When a neutral Y interstitial in YScFe2CGe2 (Cm) (28-atom cell) is calculated with r2SCAN+rVV10, the mean density of states in a window of roughly ±0.4 eV centred on EF is 0.527 states/eV per atom.
When a neutral vacant Ga site in Co2Ga2Sn (No. 164) (30-atom cell) is calculated with PBEsol, the mean density of states in a window of roughly ±0.4 eV centred on EF is 0.817 states/eV per atom and the electron spin polarization in an energy window around EF is -4.17 %.
When Lu5ScSiZn5 (No. 35) is calculated with MACE-MPA-0 (machine-learned potential), the transverse elastic wave velocity in the polycrystal is 1.934 km/s and the Debye temperature (elastic) is 234.7 K.
We ran r²SCAN on Sn replacing Ga in Cu3GaMg2 (No. 194) (1 in 6) and found that its mean density of states in a window of roughly ±0.4 eV centred on EF is 0.248 states/eV per atom.